Calculated properties

Al4 Ga1 Sb5 (space group R3m) by PBEsol (remark: doubtful) -> static dielectric constant 14.4
Be2 Mg2 Se3 Te1 (space group R3m) by HSE06 -> volume 23.0 Å³/atom
ZnY2O4 (space group Cmcm) by vdW-DF-cx -> hole mass (harmonic mean over directions) 0.967 m_e
Na3H2F (space group I4/mmm) by r2SCAN+D3(BJ)-ATM -> volume 12.8 Å³/atom